* TlCaPb2SnV3O12 (space group P-1): HSE06 average volume per atom 17.1 Å3/atom